First-principles data

Calculations on Mg on Si's site next to P on C's site in 4H-SiC (space group P63mc) (4H polytype, charge 0, spin 1/2, on the quasi-cubic site of C and the quasi-cubic site of Si, about Cs symmetry, nucleus: Si with 3 C at 1.86 to 1.88 Å and 1 P at 2.15 Å, 5.21 Å from the atom with the most spin) with PBEsol on HSE06 geometries yield a Voronoi spin population of the atom of 0.012 electrons. With DFT-r2SCAN, we obtain for Rh on the Mo site in orthorhombic Mo2C (space group Pbcn) (remark: not checked against measurements) a dissolution energy of Rh with elemental bulk Rh and Mo as reference states of 0.90 eV. Calculations on the oxidative addition Rh(CH2CHCH2)(CO)2(g) + N2H4(g) → Rh(CH2CHCH2)(NH2)2(CO)2(g) with ωB97X-D3(BJ) yield a net charge on the Rh atom in reactant 1 by Hirshfeld partitioning of 0.16 e, a reacting N–N bond distance in reactant 2 of 1.42 angstrom, a Mayer bond order (MBO) of the second reactant's reacting N–N bond of 1.08 and a second reactant's Hirshfeld charge on the reaction-site nitrogen atom of -0.23 e. Calculations on a V_O–2H complex near the Al2O3/GaN(0001) interface (a-Al2O3/GaN(0001) Ga-face, interface 1, 1.1 Å into the a-Al2O3) with TASK (remark: one site in one model; the passivant doesn't stay bonded at the defect; includes a wider rearrangement of the stack; the same calculation in HSE06 missed its lab check) yield an ε(+4/+2) − E_VBM, GaN of 0.19 eV.